Sc4Cu2AuAl (R-3m) was studied in r2SCAN, where its hyperbolic window width equals 0.00 eV and its average interband contribution to Im(ε) in the 800–2500 nm range equals 26.
CsLiCrO4 (P21/c) was studied in r2SCAN, where its elastic tensor component C11 equals 51.3 GPa, its elastic tensor component C12 equals 22.7 GPa, its elastic tensor component C13 equals 20.5 GPa, its elastic tensor component C22 equals 34.6 GPa, its elastic tensor component C23 equals 25.1 GPa and its elastic tensor component C33 equals 50.7 GPa.